Computed values

formula & case & theory & remark & quadrupole coupling C_Q of ⁷¹Ga [MHz] & field-gradient asymmetry η \\
\hline
a-Ga-Zn-O (cation ratio Ga:Zn = 1:1) & Ga atom (bonded to 4 O; 2.29 Å from the defect) at interstitial H (charge -1; as a hydroxyl; nearest metals Ga at 2.3 Å, Zn at 2.4 Å, Zn at 2.6 Å, Zn at 2.7 Å and Zn at 2.9 Å) & r2SCAN meta-GGA & such values missed their lab check; a learned potential made the glass; metals trap two of the electrons & -18.5 & 0.64 \\